Calculated properties

Task: estimate the DFT (PBE) result for YGaN2 (R-3m).
Answer: electron effective mass m* 0.42 m_0

Task: estimate the DFT (PBE) result for AuGaTe2 (I4/mcm).
Answer: heat of formation 0.09 eV per atom

Q: What does r²SCAN+rVV10 give for Au2InSn (P4/mmm)?
A: The average Fermi velocity is 12.00 10⁵ m/s.

Q: What does DFT-LDA give for TaW3S4Se4 (P3m1) (remark: doubtful: it includes the strain energy of another functional's geometry)?
A: The heat of formation is -0.85 eV per atom.